Computed values

r²SCAN on HSE06 geometries predicts that the F_O-Ga_Al associate in α-aluminum oxide [R-3c, No. 167] (charge 0, spin 1/2, about C1 symmetry, nucleus: O with 3 Al at 1.82 to 1.94 Å and 1 Ga at 1.93 Å, 1.93 Å from the atom with the most spin) (remark: this charge is never the stable one) has a nuclear quadrupole coupling constant of ¹⁷O of 2.39 MHz and a N↑ − N↓ in the atom's Voronoi cell of 0.086 electrons. r²SCAN on HSE06 geometries predicts that the Mg_Hf-Ti_Hf associate in monoclinic hafnia [P21/c, No. 14] (charge -1, spin 1/2, about C1 symmetry, nucleus: O with 1 Mg at 2.16 Å and 2 Hf at 2.17 to 2.23 Å, with the most spin) (remark: this charge is never the stable one) has a nuclear quadrupole coupling constant of ¹⁷O of -13.0 MHz and a N↑ − N↓ in the atom's Voronoi cell of 0.758 electrons.